Computed values

c-silicon, Bi(Si)-C(Si) complex, charge 0, spin 1/2, about C3v symmetry, nucleus: Si with 4 Si at 2.35 to 2.36 Å, 3.45 Å from the atom with the most spin, mean of 3 alike by DD-PBE0 on HSE06 geometries (remark: the isotropic part lacks core polarization) -> isotropic ²⁹Si hyperfine parameter A_iso -11.0 MHz, silicon-29 dipolar hyperfine coupling constant (A∥ − A_iso)/2 -0.76 MHz
4H-silicon carbide, Be(Si)-Mg(Si) complex, 4H polytype, charge 0, spin 1, on the hexagonal site of Si and the hexagonal site of Si, about C1 symmetry, nucleus: Si with 4 C at 1.84 to 1.90 Å, 1.87 Å from the atom with the most spin by r2SCAN on HSE06 geometries (remark: may be spin-contaminated; the isotropic part lacks core polarization) -> isotropic ²⁹Si hyperfine parameter A_iso 15.3 MHz, silicon-29 dipolar hyperfine coupling constant (A∥ − A_iso)/2 -1.39 MHz